pseudocubic Si<sub>3</sub>P<sub>4</sub> (space group P-43m, no. 215), (311) surface plane | DFT-r2SCAN (remark: may be polar) | γ<sub>surf</sub> 0.97 J/m2
Sc<sub>3</sub>AsTe (space group P2<sub>1</sub>/m, no. 11), (10-1) surface plane | r²SCAN+rVV10 | γ<sub>surf</sub> 0.91 J/m2
Rb<sub>2</sub>TiV<sub>2</sub>O<sub>8</sub> (space group P4bm, no. 100) | DFT-r2SCAN | net magnetization 0.00 μB per atom
Ba4InBi4 (space group P42/nmc) | DFT-r2SCAN | net magnetization 0.00 μB per atom
CaAg<sub>10</sub>Al<sub>2</sub> (space group Fmmm, no. 69), (110) surface plane | DFT-r2SCAN | γ<sub>surf</sub> 1.00 J/m2
CsCuCdS2 (space group Cmme), (010) surface | DFT-r2SCAN | ionization potential (IP) 2.51 eV
ilmenite-type ZnSnO3 (space group R-3) | Boltzmann equation in r²SCAN | coherence fraction κ<sub>C</sub>/(κ<sub>P</sub> + κ<sub>C</sub>) at 300 K from r2SCAN BTE calculations 5.00 % | ratio of maximum to minimum directional lattice thermal conductivity at 300 K from the Boltzmann transport equation with the r2SCAN functional 1.29 | 300 K lattice thermal conductivity (LTC) in the lowest-κ direction from r2SCAN Boltzmann transport calculations 5.88 W/m-K | mean relative phonon linewidth at 300 K (BTE, r2SCAN) 2.30 % | avg. lattice thermal conductivity (LTC) at 300 K with the r2SCAN meta-GGA 7 W/m-K
calcite-type titanium borate | DFT-r2SCAN | E<sub>form</sub> -2.86 eV/atom
In<sub>4</sub>SnSe<sub>8</sub> (space group R3m, no. 160) | DFT-HSE06 | calculated energy band gap 0.45 eV
B2 quicklime | PBE0 | net magnetization 0.00 μB per atom
ScGaN2 (space group Pmc21), gap: HSE06, wavelength: 589, thickness: 500 | r²SCAN with independent particles and HSE06's gap, where absorption reaches 1 per μm (remark: by direct transitions alone, 0.19 eV above the indirect gap) | absorption onset (α = 1 μm⁻¹) 3.84 eV
Ag2GeO3 (space group Cmc21) | DFT-r2SCAN | calculated density 6.36 g cm⁻³ | decomposition energy ΔE<sub>d</sub> (compound minus competing phases) 55 meV/atom | cohesive energy per atom 3.96 eV/atom
Ba<sub>3</sub>Hg<sub>4</sub>Pb<sub>7</sub> (space group C2/m, no. 12) | DFT-r2SCAN | K<sub>0</sub> 36 GPa
Hf<sub>2</sub>CO (space group R-3m, no. 166) | DFT-r2SCAN | E<sub>form</sub> -1.89 eV/atom
A15 Zr<sub>3</sub>Au, (310) surface plane | DFT-r2SCAN | workfunction 3.61 eV
Cd<sub>3</sub>Se<sub>2</sub>S (space group Cc, no. 9) | DFT-HSE06 | volume 27.8 Å3/atom
Li<sub>2</sub>MgGeTe<sub>4</sub> (space group I-4, no. 82) | r²SCAN+rVV10 | E<sub>form</sub> -0.70 eV/atom
hexagonal boron nitride | Boltzmann equation in r²SCAN+rVV10 | coherence fraction κ<sub>C</sub>/(κ<sub>P</sub> + κ<sub>C</sub>) at 300 K from r2SCAN BTE calculations 0.00 % | ratio of maximum to minimum directional lattice thermal conductivity at 300 K from the Boltzmann transport equation with the r2SCAN functional 48.66 | 300 K lattice thermal conductivity (LTC) in the lowest-κ direction from r2SCAN Boltzmann transport calculations 6.08 W/m-K | mean relative phonon linewidth at 300 K (BTE, r2SCAN) 0.50 % | average lattice thermal conductivity at 300 K (r2SCAN+rVV10) 199.0 W/m-K [observed: thermal conductivity 60 W/(m K) (hexagonal, ceramic)]
Hf<sub>2</sub>TiO<sub>6</sub> (space group P4<sub>2</sub>/mnm, no. 136) | r²SCANh | calculated energy band gap 4.01 eV
Ba4Zr3O10 (space group I4/mmm) | the Bethe-Salpeter equation for an X-ray absorption spectrum (on r²SCAN's bands) (remark: at one of O's 4 sites) | BSE absorption cross-section at the first O K-edge peak 2.02 Mb
Ti<sub>8</sub>N<sub>5</sub> (space group P-4m2, no. 115) | DFT-r2SCAN | E<sub>form</sub> -1.59 eV/atom
Sr<sub>2</sub>MgAs<sub>2</sub> (space group Ibam, no. 72) | DFT-HSE06 | calculated smallest direct band-gap energy E<sub>g</sub>,dir 1.90 eV
VW<sub>3</sub> (space group Fm-3m, no. 225) | DFT-r2SCAN | net magnetization 0.00 μB per atom
GaAl<sub>3</sub>O<sub>6</sub> (space group P-1, no. 2) | r²SCAN+rVV10 | shear modulus 104 GPa | Young's modulus 267 GPa